At the HSE06-D3(BJ)//r²SCAN+rVV10 level, the etch step (*Si)GeH(OH)2 → *Si(OH) + GeH(OH)(g) (GeH(OH) leaving) on H-Si(111) surface with each top Si atom singly terminated (1.15 nm² cell) (remark: its k-points omit Γ, so the gap may be too wide) shows a calculated energy gap Eg of the thin slab with its surface states prior to the reaction of 1.85 eV, a highest occupied orbital energy of the initial slab on the absolute vacuum scale of -5.38 eV, a vacuum-aligned LUMO level of the starting slab of -3.52 eV, a calculated thin-slab band gap including surface states at the transition state of 1.83 eV, a calculated post-step slab gap (thin slab, incl. surface states, free of gaseous products) of 1.84 eV and a highest occupied energy level of the slab relative to vacuum after the reaction step and removal of any gaseous product of -5.23 eV.

At the r²SCAN+rVV10 level, the etch step (*O)3Si(OH) + HCl(g) → (*O)2SiCl(OH) + *OH (HCl breaking the Si-O back bond) on SiO2 (amorphous, free surface OH: 1.4 nm⁻²) (at the Si that starts bonded to O at 1.62, O at 1.64, O at 1.64 and O at 1.66 Å, whose 1.66 Å bond breaks, 1.45 nm² cell) (remark: one patch of a glass that a learned potential made; one site of one small amorphous model; other bonds change too; the surface is metastable, as it has a lower form) shows a calculated thin-slab band gap including surface states at the transition state of 5.17 eV and a calculated post-reaction thin-slab bandgap (products adsorbed, surface states included) of 5.89 eV.

According to HSE06-D3(BJ)//r²SCAN+rVV10, the etch step (*N)2(*NH)SiF + HF(g) → (*N)(*NH)SiF2 + *NH (HF breaking the Si-N back bond (to *N)) on β-Si3N4(0001) (OH: 6.0 nm⁻², NH: 6.0 nm⁻²) (1.50 nm² cell) (remark: one edge is a state of the slab's back; the surface is metastable, as it has a lower form) has a calculated energy gap Eg of the thin slab with its surface states prior to the reaction of 4.99 eV, a highest occupied orbital energy of the initial slab on the absolute vacuum scale of -7.22 eV, a vacuum-aligned LUMO level of the starting slab of -2.22 eV and a calculated post-reaction thin-slab bandgap (products adsorbed, surface states included) of 5.03 eV.